Crystal; Theory; Result
a-Ti0.50Si0.50/Si interface model 8 with In_Si in plane 5 (site 3, 4 Si in the first shell); r2SCAN meta-GGA; "dopant-induced volume change 6.56 Å3; E_res after dopant removal 0.00081 eV; absolute residual ΔV after dopant removal 0.060 Å3"
a Σ13(320) grain boundary in Cu; PET-MAD (a learned potential); "grain boundary energy (GBE) 0.831 J/m^2; GB excess volume 0.247 Å"
P dopant occupying the Ge position surrounded by 4 Ti and 2 Si within amorphous Ti0.33(Si,Ge)0.67 in contact with Si0.5Ge0.5 (site 3 of sample 3); HSE06 + spin-orbit coupling; "E_seg relative to the bulk -1.24 eV; electron Schottky barrier shift ΔφBn -0.125 eV"
Si0.5Ge0.5 contacted by amorphous Ti0.50(Si,Ge)0.50 (wide sample 6) with the Si atom at site 3 of plane 2 (first neighbours: 2 Ge, 2 Si) replaced by Ga; r2SCAN meta-GGA; "dopant-induced volume change 0.0848 Å3; E_res after dopant removal 0.00050 eV; absolute residual ΔV after dopant removal 0.38 Å3"